Simulation summary

molybdenum monoarsenide (I41md, no. 109) by DFT-LDA => computed electronic band gap 0.00 eV
CdZnGeO4 (Imma), +0.5% biaxial strain in the (010) plane by r2SCAN0 => computed electronic band gap 3.59 eV